First-principles data

RPBE//r2SCAN+rVV10 gives the removal of one surface atom as H2O(g) on OH-terminated amorphous SiO₂ (restructured, HCl uptake of 0.7 molecules nm⁻²) (1.45 nm^2 surface supercell) (remark: not checked against measurements; a rebuilt layer, which a real surface needn't reach; an upper bound; one patch of a glass that a learned potential made) a removal energy (at the easiest site found, with any ligands taken from the surface) of 0.79 eV.
r2SCAN+rVV10 on rescaled rev-vdW-DF2 geometries predicts that inward diffusion of S at the Si-terminated CoSi2(111) surface (2.0 S atoms/nm², from its most stable site on the surface to that up to 2.58 Å deep) (remark: not checked against measurements; the thin clean slab is slightly more stable with its upper planes slid; a lower route may have been missed; the saddle leads to a state with a displaced host atom) has an overall barrier (without zero-point energy) of 5.02 eV.
DFT (LDA) predicts that wurtzite AlN with Mg on 8.33% of the cation sites and Si on 8.33% of the cation sites ((0001) film at 0% biaxial strain, one quasi-random Al40Mg4Si4N48 cell, uniform polarization reversal through the layered hexagonal structure) (remark: the same calculation in r2SCAN+rVV10 missed its lab check; real films switch at far lower fields) has an intrinsic coercive field from the path's steepest slope (forward) of 36.6 MV/cm and an intrinsic coercive field from the path's steepest slope (backward) of 36.8 MV/cm.
r2SCAN ΔSCF on r2SCAN+rVV10 geometries predicts that a C atom (in CHO2; bonded to H and 2 O) of the adsorbed product of the step OH* + HCOOH → O2CH* + H2O on hydroxylated hexagonal La2O3(0001), with 10.0 OH per nm² (coverage 0.83 per nm²) (remark: not checked against measurements; one of several forms of this termination; the surface is metastable, as it has a lower form; the product may have lower forms) has an initial-state part of the C 1s shift (relative to C bonded to H and 2 O in gaseous HCOOH) of -1.08 eV.
DFT-r2SCAN gives a Zn atom (bonded to 4 O; 3.56 Å from the defect) at an O vacancy holding one H (charge +1; as H on metal; the missing O was bonded to 2 In and 2 Zn; nearest metals Zn at 2.0 Å, In at 2.3 Å, In at 2.3 Å, Zn at 3.0 Å and Zn at 3.1 Å) in amorphous In-Ga-Zn-O (In:Ga:Zn = 2:1:3) (remark: not checked against measurements; a learned potential made the glass; without the cell's charged background, about 0.2 eV higher per unit of positive charge; with the core hole its sign may differ) an initial-state Zn 1s binding-energy shift (relative to its element's mean in the defect-free film) of 0.03 eV and an initial-state Zn 1s binding-energy shift (relative to the same atom without the defect) of 0.04 eV.
PBEsol on r2SCAN+rVV10 geometries predicts that a free-standing (011) film of 16 cation layers cut from polar orthorhombic (Pca21) Hf0.5Zr0.5O2 (polar axis c, Hf and Zr in alternate planes, bare) (remark: not checked against measurements; unsure, as the film's gap is nearly or fully closed in r2SCAN+rVV10; it may have no barrier to the lower form; only metastable) has a vacuum level at the polarization's positive face minus that at its negative face of -3.96 eV.
DFT-HSE06 gives a silicon monovacancy near the interface of SiO₂ with the (111) face of silicon (depth 0.7 Å in Si (interface 2), 1 O + 3 Si coordination) (remark: one site in one model; one charge is only metastable; not converged with the cell's size; this method missed its lab check) a vertical level above valence band of Si (charge +1 to 0) of 0.21 eV, a relaxation energy after the vertical transition (charge +1 to 0) of 0.27 eV and a mass-weighted displacement ΔQ between the charge states (+1/0) of 3.9 amu^½ Å.
r2SCAN on r2SCAN+rVV10 geometries gives an O atom (bonded to C and Ti) of intact adsorbed Ti(OMe)4 on clean Ir(111) (surface coverage 0.98 nm⁻²) a Bader charge of O (ground state) of -1.13 e, a Bader charge of O (with the core hole, counting its charge) of -0.69 e and an adsorbate's gain of Bader electrons with the core hole (which overstates the charge transfer) of 0.65.